Simulation summary

rev-vdW-DF2 run on CHCHCHCHCH adsorbed on Ni(111) finished: shortest bond from adsorbate C to surface Ni = 1.90 Å, longest C-C bond length within the adsorbate = 1.46 Å
HSE06 on r2SCAN geometries run on amorphous phase of In-Ga-Zn-O with 4:2:3 cation stoichiometry, In atom (bonded to 6 O; 3.81 Å from the defect) at interstitial H (charge -1; as H on metal; nearest metals In at 1.8 Å, In at 2.0 Å, Ga at 2.1 Å, In at 2.6 Å and In at 3.5 Å) (remark: such values missed their lab check, which had only other elements; a learned potential made the glass; usually not the lowest form at this charge) finished: quadrupole coupling C_Q of ¹¹⁵In = 103 MHz
r2SCAN-D4//ωB97X-D3(BJ) run on reaction MoF2Cl3(g) + e⁻ → MoF2Cl2(g) + Cl⁻(g) (remark: not checked against measurements) finished: thermochemical threshold energy at 0 K = -0.97 eV
rev-vdW-DF2//r2SCAN+rVV10 run on Ir(111), with a quarter layer of O in fcc hollows (2×2), after adsorbing 7.9 Cl per nm², reaction HCl(g) → Cl(surface) + 1/2 H2(g), surface unit cell of 1.02 nm² (remark: r2SCAN+rVV10 missed its lab check) finished: mean reaction energy (from zero up to this coverage) = -0.32 eV
HSE06 on r2SCAN geometries run on amorphous phase of In-Ga-Zn-O with 4:1:1 cation stoichiometry, In atom (with a share of the trapped electrons; neighbours O at 2.07, 2.10, 2.30 and 2.43 Å; nearest metal Ga at 2.80 Å; 1.67 Å from the defect) at an O vacancy (charge 0; the missing O was bonded to 1 In, 1 Ga and 2 Zn; nearest metals Ga at 1.6 Å, In at 1.7 Å, Zn at 2.4 Å, Zn at 2.5 Å and Zn at 3.5 Å) (remark: such values missed their lab check, which had only other elements; a learned potential made the glass) finished: quadrupole coupling C_Q of ¹¹⁵In = 296 MHz, field-gradient asymmetry η = 0.35
r2SCAN+rVV10//rev-vdW-DF2 run on reaction Cu(hfac)2(g) + 3 Al(CH3)3(g) → CuAl(s) + 2 Al(hfac)(CH3)2(g) + 5 CH3(g), hfac: hexafluoroacetylacetonate (remark: this method missed its lab check, putting depositions too far uphill) finished: electronic reaction energy = 2.73 eV, reaction free energy with each gas at 1 bar (200 °C) = 0.57 eV, reaction free energy with each gas at 1 bar (300 °C) = 0.19 eV, reaction free energy with each gas at 1 bar (400 °C) = -0.18 eV
PBE0-D3(BJ) run on gaseous HfEt(NMe2)3 finished: dipole moment = 1.33 D, HOMO energy = -5.97 eV, calculated HOMO-LUMO gap = 5.66 eV, zero-point energy = 806.6 kJ/mol, standard entropy at 298 K = 608 J/(mol K), harmonic wavenumber of the strongest infrared band = 2969 cm-1
binary-encounter-Bethe (BEB) theory on Hartree-Fock orbitals with an ωB97M-V threshold run on gaseous Al(GeH3)Cl2, name: dichloro(germyl)aluminium (remark: not checked against measurements) finished: peak total electron-impact ionization cross section = 13.2 Å², electron energy at the peak of the ionization cross section = 64 eV
RPBE ΔSCF on r2SCAN+rVV10 geometries run on gaseous acetaldehyde (MeCHO), O atom (bonded to C), molecule in isolation finished: core-level O 1s binding energy (from the vacuum level, calibrated to one measured line) = 538.43 eV, core-level O 1s binding-energy shift (relative to O bonded to 2 H in gaseous H2O) = -1.47 eV
HSE06 on r2SCAN+rVV10 geometries run on freestanding ZrO2 membrane with (001) faces and 4 cation layers, derived from the monoclinic P21/c polymorph, surface oxygen replaced by fluorine (2 F per O), 2 O exchanged per side per 27 Å² (remark: not checked against measurements) finished: surface energy (mean of both faces, relative to the crystal and free HF and H2O at 0 K) = -0.97 J/m2, energy relative to the bulk monoclinic (P21/c) phase and free HF and H2O at 0 K = -408.3 meV per cation, energy change from the bare film (per O replaced by 2 F, taking up HF and giving off H2O, negative if favorable) = -2.032 eV, magnitude of the difference between its faces' vacuum levels = 0.01 eV, change in ionisation energy from the bare film (from the bulk band edge, mean of both faces) = 1.83 eV
B3LYP-D4/C-PCM run on the aqueous cleavage of the Si-O bond of Si(NH2)2(OH)-OSiH3 (a cluster model of silicon oxynitride) by HF, 3 further explicit waters, etchant at 1 mol/L, associative path (remark: this method missed its lab check; probably overstates the barrier, as another protonated group would leave first) finished: Gibbs energy rise at 25 °C (between the two points that set ωB97M-V's barrier) = 67.0 kJ/mol
vdW-DF2 run on tricarbonyl(1,3-cyclohexadiene)ruthenium adsorbed on Ru(0001), with a quarter layer of O in hcp hollows (2×2), 0.99 intact molecules per nm² (remark: not checked against measurements) finished: adsorption energy (negative if bound) = -0.82 eV